First-principles data

| Crystal | Symmetry | Case | Theory | Remark | Result | measured |
|---|---|---|---|---|---|---|
| Ga3In4As2Sb5 | P1 | V_As^{0} defect (next to 4 Ga and 2 In), 28-atom supercell | PBEsol | - | density of states within about 0.4 eV of the Fermi level 0.455 states/eV per atom | - |
| Hg3SSe2 | Cmc2_1 | - | Stillinger-Weber (force field) | without LO-TO splitting | highest zone-center phonon 338 cm-1 | - |
| TaMn2Si | Fm-3m | (110) surface, 4.1 Å film | PBEsol+SOC | - | theoretical band gap 0.00 eV | - |
| Ti-Ta-Mo compound Ti6Ta2Mo | P-3 | - | r²SCAN | doubtful: it includes the strain energy of another functional's geometry | formation energy 0.03 eV/atom | - |
| CaCoO2 (calcium cobalt oxide) | Cmmm | - | HISS | - | theoretical band gap 3.70 eV | - |
| half-Heusler IrZrAs | - | - | PBEsol | - | formation energy -0.92 eV/atom | - |
| Ca-Rh compound Ca2Rh | I4/mcm | (101) surface plane, 9.2 Å thick film | r2SCAN+SOC | doubtful: it includes the strain energy of another functional's geometry | surface energy 0.74 J/m2 | - |
| YCo2Ni2Sn6 | Fmm2 | - | r²SCAN | - | density of states within about 0.4 eV of the Fermi level 0.547 states/eV per atom; energy of mixing from YCo4Sn6 and YNi4Sn6 in the I-42m structure 1.264 meV/atom | - |
| Ag-Al compound Ag2Al | Cm | - | r²SCAN | - | lattice constant a 10.40 Å; lattice constant b 2.914 Å; lattice constant c 6.743 Å; density 8.099 g/cm³; mean distance to the nearest neighbour 2.752 Å; β of the conventional cell 102.9 ° | Ag2Al (Mg type (hP2), P63/mmc): density 8.12 g/cm³ |
| Fe-Co-Pt compound FeCoPt | I4mm | (100) surface plane, 5.3 Å thick film | PBEsol+DMFT | - | largest lasting moment of a d shell in the paramagnet 2.748 μB; largest instantaneous moment of a d shell 2.915 μB | - |
| Sn3GeS4Se4 | Pm | - | HSE06+D3 | - | mean spacing of the layers 6.231 Å | - |
| CdHgSSe | Cm | - | B3LYP | doubtful: it includes the strain energy of another functional's geometry | energy of mixing from Hg2SSe and Cd2SSe in the R3m structure 6.076 meV/atom | - |
| ZnAgCr4Te4Se4 | Imm2 | - | WC | - | density of states within about 0.4 eV of the Fermi level 0.292 states/eV per atom; spin polarisation near the Fermi level 49.94 %; largest spin moment on one atom 3.278 μB | - |
| Lu-Pt-Al compound LuPtAl | Pnma | Hf_Lu defect, 1 out of 8 | vdW-DF | doubtful: it includes the strain energy of another functional's geometry | substitution energy 0.69 eV | - |
| MgCoB | P4/nmm | neutral Mg vacancy, 24-atom cell, from the pure elements | HSE06 | doubtful: it includes the strain energy of another functional's geometry | formation energy 1.90 eV | - |
| Na4AgI5 (sodium silver iodide) | R-3m | V_I^{0} defect (site 1 of 3), 30-atom supercell | TM | doubtful: the moment doesn't fit the electron count, so bands are partly filled on this k-mesh | net spin moment of the cell 0.875 μB; largest spin moment on one atom 0.022 μB | - |
| Sc-In-Al compound Sc5In2Al | I4/mmm | V_Sc^{0} defect (next to 2 Al, 4 In and 6 Sc), 32-atom host supercell, chemical potentials taken from the elemental phases | PBEsol | - | formation energy 1.58 eV | - |
| (001)-oriented Mg2BN2Br surface | C2/c | 12.2 Å thick film | HSE12s | - | theoretical smallest direct gap 4.356 eV | - |
| MnAu5Cu6 | Immm | (001) surface, 5.9 Å film | r²SCAN | - | density of states within about 0.2 eV of the Fermi level 0.372 states/eV per atom; largest spin moment on one atom 4.188 μB | - |
| Fe-Co-Pt-Ni compound Fe2CoPtNi2 | P4mm | - | PBEsol | - | formation energy -0.01 eV/atom | - |
| MgY4Zn2Al | R-3m | - | PET-OMat-S (machine-learned potential) | - | shear modulus (Hill average) 29.04 GPa; Young's modulus (Hill average) 73.29 GPa; elastic constant C11 102.1 GPa; elastic constant C12 32.18 GPa; elastic constant C13 20.34 GPa; elastic constant C33 112.2 GPa | - |
| ZrNbW2N4 (zirconium niobium tungsten nitride) | P-6m2 | (11-20) surface plane, 4.4 Å thick film | HSE06 | - | density of states within about 0.2 eV of the Fermi level 0.323 states/eV per atom | - |
| NaScP2O7 (sodium scandium pyrophosphate) | C2 | - | MACE-MPA-0 (machine-learned potential) | - | highest zone-centre vibration of the computed cell 1035 cm⁻¹ | - |
| Cs-Li-Tl-Bi compound CsLiTlBi | R3m | Bi_i^{0} defect, 32-atom supercell | r²SCAN | - | largest shift of a host atom 1.298 Å | - |